r2SCAN run on ordered In0.25Al0.75As0.25Sb0.75 [R3m, no. 160] finished: heat of formation = -0.30 eV atom⁻¹
r2SCAN run on W2Al2S5O3 [P1] finished: heat of formation = -1.32 eV atom⁻¹
PET-OMAD-S (machine-learned potential) run on Cs3K2AgSb2 [R-3m, no. 166] finished: heat of formation = -0.42 eV atom⁻¹
r2SCAN run on ordered K0.5Na0.5NbO3 [R3m, no. 160] finished: heat of formation = -2.75 eV atom⁻¹
r2SCAN run on ordered Mg0.75Hg0.25S [P-43m, no. 215] finished: heat of formation = -1.30 eV atom⁻¹
PBEsol run on LiAgBiAsO6 [R3, no. 146] finished: heat of formation = -1.08 eV atom⁻¹
vdW-DF2 run on Ag3AlGa2O6 [C2/m] finished: heat of formation = -1.64 eV atom⁻¹
LDA run on A15 Mo3Ir finished: heat of formation = -0.11 eV atom⁻¹